Within r²SCAN+rVV10, a shorted capacitor of polar (Pca21) Hf0.5Zr0.5O2 (001) between Al(110) electrodes (8 cation planes thick, ordered alloy, fcc Al strained to fit the film, abrupt single-domain model, polarization counted from cubic fluorite, at the interface that the polarization points toward) (remark: not checked against measurements; the electrode is strained by up to 6.9%; an electrode reconstructed) is found to have an areal density of contacts from the film's Hf to the electrode's Al of 12.6 per nm², a shortest length of contacts from the film's Hf to the electrode's Al of 2.85 Å and a mean length of contacts from the film's Hf to the electrode's Al of 3.11 Å.